r2SCAN-L gives In5N4P (R3m) a calculated band gap of 0.0 eV.

OFR2 gives V4AlGa (Cmmm, orthorhombic) a V/N of 14 A^3/atom.

GLLB-SC predicts that HgHfO3 (R-3, rhombohedral) (at 6 GPa) has a calculated smallest valence-to-conduction band gap at the same k-point of 3.410 eV.

hybrid DFT (HSE06) predicts that CdAl7 (Fm-3m, cubic) has a calculated band gap of 0.0 eV.